At the vdW-DF-cx level, TaVWN3 in Amm2 shows an average DOS within approximately ±0.2 eV of the Fermi level of 0.411 states/eV per atom.